DFT results

Crystal, Space group, Case, Method, Pair separation r(Mn–N) for the most stable structure identified [Å]
Ru, "P6_3/mmc, no. 194", "Mn_Ru-N_i pair, 96-site supercell", r²SCAN, 1.90